When In2F3 [P21/c] is calculated with hybrid DFT (HSE06), the computed band gap is 2.63 eV.
We ran hybrid DFT (HSE06) on ScCrO3 [R3c] and found that its computed band gap is 4.62 eV.
We ran DFT (r2SCAN) on the (10-17) surface of Sc5SeS4 [R-3m] and found that its work function is 3.09 eV.
When BaSO4 [Pnma] is calculated with DFT (r2SCAN), the density is 4.45 g/cm³, the energy above competing phases is -157 meV/atom and the cohesive energy is 5.18 eV/atom. When BaSO4 (Pnma) is measured, the density is 4.5 g/cm³ (orthorhombic, 298 K) and the cohesive energy is 2929 kJ/mol (298 K, enthalpy of atomisation at 298.15 K).
We ran DFT (PBEsol) on the MnP-type nickel monosilicide (001) surface [Pnma] (nonmagnetic calculation) and found that its surface energy is 2.03 J/m².
We ran r2SCAN+rVV10 on monoclinic ordered ZnSnSb0.5P1.5 [C2] and found that its volume is 24.3 Å³ per atom.
We ran DFT (r2SCAN) on monoclinic Ni8Fe2Ge [C2/m] and found that its volume is 11.0 Å³ per atom.
When tetragonal Ca2Ge7O16 [P-4b2] is calculated with DFT (r2SCAN), the net magnetic moment is 0.00 μB per atom.
We ran DFT (r2SCAN) on forsterite (magnesium orthosilicate) and found that its lattice thermal conductivity along a at 300 K by the Boltzmann equation in r2SCAN is 6.54 W/(m K), its lattice thermal conductivity along b at 300 K by the Boltzmann equation in r2SCAN is 12.09 W/(m K), its lattice thermal conductivity along c at 300 K by the Boltzmann equation in r2SCAN is 13.97 W/(m K), its free path beyond which half of the heat is carried at 300 K by the Boltzmann equation in r2SCAN is 30.0 nm, its mean lattice thermal conductivity with one isotope of each element at 300 K by the Boltzmann equation in r2SCAN is 11.07 W/(m K) and its share of the heat-carrying phonons' scattering that is by four-phonon collisions at 300 K by the Boltzmann equation in r2SCAN is 4.0 %. Experimentally, it has a thermal conductivity of 5.1 W/(m K) (forsterite, average value) and a thermal conductivity of 3 W/(m K) (forsterite, ceramic, 298 K).
We ran DFT (r2SCAN) on monoclinic TiMnLiO4 [C2/c] and found that its formation energy is -2.67 eV per atom.
We ran hybrid DFT (HSE06) on rhombohedral MoLa6O12 [R-3] (temperature: 300) and found that its lattice thermal conductivity in its best direction at 300 K by the Boltzmann equation in HSE06 is 2.69 W/(m K), its mean lattice thermal conductivity with one isotope of each element at 300 K by the Boltzmann equation in HSE06 is 2.39 W/(m K), its share of the heat-carrying phonons' scattering that is by four-phonon collisions at 300 K by the Boltzmann equation in HSE06 is 6.0 %, its free path beyond which half of the heat is carried at 300 K by the Boltzmann equation in HSE06 is 24.3 nm, its lattice thermal conductivity along a at 300 K by the Boltzmann equation in HSE06 is 2.24 W/(m K) and its lattice thermal conductivity along b at 300 K by the Boltzmann equation in HSE06 is 2.24 W/(m K).
We ran DFT (r2SCAN) on stannite Cu2ZnSiS4 [I-42m] and found that its lattice thermal conductivity along a at 300 K by the Boltzmann equation in r2SCAN is 8.04 W/(m K), its lattice thermal conductivity along b at 300 K by the Boltzmann equation in r2SCAN is 8.04 W/(m K), its lattice thermal conductivity along c at 300 K by the Boltzmann equation in r2SCAN is 7.02 W/(m K), its free path beyond which half of the heat is carried at 300 K by the Boltzmann equation in r2SCAN is 180.6 nm, its mean lattice thermal conductivity with one isotope of each element at 300 K by the Boltzmann equation in r2SCAN is 7.78 W/(m K) and its share of the heat-carrying phonons' scattering that is by four-phonon collisions at 300 K by the Boltzmann equation in r2SCAN is 13.0 %.
We ran r2SCAN+D4 on trigonal As2Te [P-3m1] and found that its volume is 25.1 Å³ per atom.
We ran Eliashberg theory (on r2SCAN's linear response, with PBEsol's spin-orbit correction) on rhombohedral Pb2Au2Pd [R-3m] (spin-orbit: if heavy) and found that its coherence length without defects in r2SCAN, with any correction for spin-orbit coupling is 606 nm and its product of λ and the phonons' mean square energy in r2SCAN, with any correction for spin-orbit coupling is 38 meV².
When SrCaAg [P21/c] is calculated with DFT (r2SCAN), the bulk modulus is 23 GPa.
We ran r2SCAN+rVV10 on Ta8Ru [R-3] and found that its shear modulus is 69 GPa and its Young's modulus is 187 GPa.
When monoclinic CrBaTeO6 [C2] is calculated with r2SCAN+U, the formation energy is -2.08 eV per atom.
We ran DFT (r2SCAN) on cubic Zn3Nb3N [Fd-3m] and found that its width of the hyperbolic range of photon energy is 0.00 eV, its chroma C* is 4, its lightness L* is 77, its redness a* is -1, its yellowness b* is 4 and its least plasma energy over polarisations is 2.19 eV.
When MgCdZn2S4 [I-4] (bands: hse06, direction: fastest, kelvin: 300, field: 100, length: 50) is calculated with ensemble Monte Carlo (on r2SCAN's valleys corrected by HSE06), the maximum drift velocity of electrons is 1.90 10⁷ cm/s, the field at which electrons reach 90% of their maximum velocity is 70 kV/cm, the field at the electrons' peak velocity is 92 kV/cm, the fall of the electrons' velocity between the field of its maximum and twice that field is 33 %, the drift velocity of electrons at 100 kV/cm is 1.88 10⁷ cm/s and the mean energy of electrons at 100 kV/cm is 0.527 eV.
When TiReSi [P-62m] is calculated with DFT (r2SCAN), the root-mean-square Fermi velocity is 3.79 10⁵ m/s, the plasma frequency along a is 1.74 eV, the plasma frequency along b is 1.74 eV and the plasma frequency along c is 3.15 eV.
When the orthorhombic InTl2 (130) surface [Cmmm] is calculated with DFT (r2SCAN), the surface energy is 0.33 J/m².
When orthorhombic Au3Ag5 [Cmmm] is calculated with DFT (r2SCAN), the net magnetic moment is 0.00 μB per atom.
When Ca2Hf3O8 [C2/m] is calculated with r2SCAN0, the net magnetic moment is 0.00 μB per atom.
We ran DFT (r2SCAN) on CeSc2S4 [Cmcm] (remark: the magnetic order is undecided) and found that its largest atomic moment is 1.07 μB, its magnetisation is 0.10 T and its size of the spin polarisation at Fermi level is 54 %.